Computed values

r2SCAN meta-GGA predicts that CuNi2Si (Fm-3m) (remark: metallic, and in good metals electrons carry most of the heat) has a bulk over shear modulus of 5.59, a longitudinal sound speed of 5.78 km/s, a transverse sound speed of 2.20 km/s, a mean sound speed of 2.49 km/s, a Debye temperature of 336 K and a minimum lattice thermal conductivity of 1.2 W/(m K).